Calculated properties

[PET-OMat-S (machine-learned potential)] C3 Ge3 Hf1 Pb5 (space group P3m1): lowest zone-center optical phonon frequency (negative if imaginary) = -45.67 1/cm
[SevenNet-0 (machine-learned potential)] ZrAlMo4N6 (space group P-3m1): elastic stiffness coefficient c44 = 81.14 GPa
[SevenNet-0 (machine-learned potential)] Hf1 Mo1 N3 Zr1 (space group P3m1): K0 = 210 GPa
[RPBE] S2 Zr1 (space group Pca21): conduction-band effective mass = 0.82 m_0
[PBEsol] Ga6PAs2Sb3 (space group Pm), -0.5% uniaxial strain along [010]: longest P bond length in the first coordination shell = 2.462 Å
[GFN1-xTB (tight binding)] C5 Si4 Ti1 (space group R3m): lowest zone-center optical phonon frequency (negative if imaginary) = 97.86 1/cm
[PBE+D3(BJ)] cubic Li3Bi (space group Fm-3m), -2.25% uniaxial strain along [111] (remark: without LO-TO splitting): top zone-centre optical mode = 400 1/cm
[PBEsol] TlBiSeTe (space group R3m): average volume per atom = 31.2 A^3/atom
[r2SCAN] Ru1 S4 Ta1 (space group P21/c): minimum first-shell distance around Ta = 2.436 Å, longest Ta bond length in the first coordination shell = 2.490 Å
[PBEsol] Ba1 O6 Sn1 Ti2 (space group Imm2) (remark: without LO-TO splitting): top zone-centre optical mode = 782 1/cm
[HSE06@PBE] Cd1 F6 Li2 Zn1 (space group R3), -1% (11-20) biaxial strain: calculated smallest valence-to-conduction band gap at the same k-point = 6.303 eV
[PBEsol] Ag5 Pt3 (space group Pm): ρ = 14.68 g/cm^3, mean nearest-neighbour (NN) spacing = 2.773 Å, length of lattice vector a = 6.695 Å, unit-cell parameter b = 2.778 Å, lattice constant c = 6.851 Å, β (conventional cell) = 92.84 deg
[PBE+D3(BJ)] Al2 S1 Se1 (space group P21/m): hole conductivity effective mass (directional harmonic mean) = 0.486 m_0, Voigt–Reuss–Hill shear modulus = 14.07 GPa, Young's modulus (Voigt–Reuss–Hill average) = 34.79 GPa, ν (Hill average) = 0.236
[LDA] simple cubic Bi (space group Pm-3m): DOS within ~0.2 eV of EF = 0.539 states/eV per atom, average Fermi velocity = 17.18 10⁵ m/s
[GFN1-xTB (tight binding)] W3MoS3Se5 (space group P3m1), -1.2% biaxial strain in the (0001) plane: conduction-band effective mass = 0.90 m_0
[r2SCAN] Ni1 Si1 (space group Pmmn), uniaxial strain ∥ [010]: +2.4%, transverse dimensions constant: DOS within ~0.2 eV of EF = 0.262 states/eV per atom, average Fermi velocity = 5.947 10⁵ m/s, elastic strain energy = 4.850 meV per atom, uniaxial stress (tension positive) = 5.785 GPa